LaTe2S, neutral Te vacancy in a sheet, 32-atom cell, from the pure elements by PET-OMat-S (machine-learned potential) => formation energy 0.24 eV